DFT results

compound  space group  system  theory  result
Hf<sub>4</sub>C<sub>2</sub>TeSe  R3m  1 + 1 superlattice  r2SCAN+SOC  mean density of states in a window of roughly ±0.4 eV centred on E<sub>F</sub> 0.162 states/eV per atom
δ-AuSn  P6<sub>3</sub>/mmc  -  WC  mean density of states in a window of roughly ±0.4 eV centred on E<sub>F</sub> 0.338 states/eV per atom; c<sub>12</sub> 85.23 GPa; c<sub>13</sub> 65.76 GPa; c<sub>44</sub> 30.23 GPa